r2SCAN predicts that BaNiP2 (Pmma) has a total magnetic moment per atom of 0.00 μ_B/atom.
r²SCAN+rVV10 predicts that ReAlSi (I4mm) has an atomic volume of 13.4 A^3/atom.
r²SCAN+U predicts that FeAuO2 (P63/mmc) has a total magnetic moment per atom of 0.00 μ_B/atom.
r²SCAN+D4 predicts that ordered GeSe0.5S0.5 (P2_1/m) has a shear modulus of elasticity of 20 GPa and a Young's modulus E of 49 GPa.
HSE06, with r²SCAN's spin-orbit correction predicts that In3Ga4Sb3Te6 (F222) (wavelength: 850, thickness: 800, diameter: 10, bias: 2.8, gap: HSE06, bands: hse06) has a calculated photodiode band gap of 0.71 eV.
HSE06 predicts that LiGdSiO4 (I-4) (remark: the magnetic order is undecided) has a largest atom-resolved magnetic moment of 6.92 μB and a volume magnetization μ_0M of 1.04 T.
the Boltzmann equation for a metal (r²SCAN, scaled by Ziman's formula, with PBEsol's spin-orbit correction) predicts that Ni2PdSn4 (R-3m) (spin-orbit: if heavy) has a Ziman resistivity ρ_e-ph at T = 77 K (r²SCAN plus SOC correction, if any) of 1.45 micro-ohm cm.
r2SCAN predicts that Y3AsN4 (R3m) has a shear modulus of elasticity of 84 GPa and a Young's modulus E of 209 GPa.
perturbation theory (r²SCAN) predicts that Sn3TeSe2 (Pnma) (temperature: 600, bands: hse06, carriers: electrons, doping: 19) has a clamped-ion permittivity ε_∞ used for AMSET transport calculations of 17.1.
r2SCAN predicts that a (331)-oriented surface of Ca6CBi2O (Fm-3m) (remark: may be polar) has a specific surface energy of 0.90 J/m2.
r2SCAN gives Na3Ca3Mg3Sb2PTe3 (P31m) a total magnetic moment per atom of 0.00 μ_B/atom.
r2SCAN predicts that CoZn (P4/mmm) (remark: the magnetic order is undecided) has a total magnetic moment per atom of 0.69 μ_B/atom.